We ran r²SCAN+rVV10 on tetragonal ordered Mg0.25Hg0.75S (space group I-42m) and found that its theoretical density is 6.33 g/cm^3, its decomposition energy (negative if stable) is 53 meV per atom and its cohesive energy of the solid is 2.60 eV atom⁻¹. We ran r²SCAN+rVV10 on orthorhombic MgAu2 (space group Pnma) and found that its theoretical density is 13.54 g/cm^3, its decomposition energy (negative if stable) is 11 meV per atom, its cohesive energy of the solid is 3.59 eV atom⁻¹ and its density of states at the Fermi energy is 0.27 per eV per atom. When monoclinic Ag2HgGeTe2Se2 (space group C2) is calculated with r²SCAN+rVV10, the theoretical density is 6.50 g/cm^3, the decomposition energy (negative if stable) is 36 meV per atom and the cohesive energy of the solid is 2.84 eV atom⁻¹. We ran r2SCAN meta-GGA on tetragonal ZnIn2SnP4 (space group I-4) and found that its theoretical density is 4.62 g/cm^3 and its cohesive energy of the solid is 3.21 eV atom⁻¹.